DFT results

The point defect C_O in β-Ga2O3 (on the O site with 3 Ga neighbours at a mean 1.91 Å, net spin 1 μB at charge +3 and 0 μB at charge +2, in a metastable form at charge +2) was studied in DD-r2SCAN (remark: it has rearranged away from the named sites; one charge is never the lowest (negative U); such values missed their lab check), where its vertical emission energy for radiative capture of an electron by the defect in charge state +3 equals 0.39 eV and its vertical absorption energy for exciting an electron from the defect at charge +2 to the conduction band equals 3.88 eV.

the dissociation of adsorbed Ir(CH2CHCH2) into adsorbed Ir and adsorbed CH2CHCH2 on the mixed Al/Ir-terminated IrAl(110) surface was studied in optB88-vdW//rev-vdW-DF2 (remark: the same calculation in rev-vdW-DF2 missed its lab check; DFT didn't follow the whole path), where its reaction barrier measured from the adsorbed reactant equals 1.50 eV.

Within HSE06 ΔSCF on r2SCAN geometries, an In atom (neighbours O at 2.05, 2.09, 2.16, 2.30, 2.36 and 2.42 Å; nearest metal Zn at 3.00 Å) in amorphous InGaZnO4 (cooled at 3 K/ps) (defect-free, quenched sample 3) (remark: not checked against measurements; a learned potential made the glass) is found to have an E_B(In 3d) − ⟨E_B(In 3d, defect-free film)⟩ of -0.06 eV.

Sn on N's site in free-standing monolayer h-BN was studied in r2SCAN+rVV10, where its ground-state charge for electron chemical potential at midgap equals 0.00 e.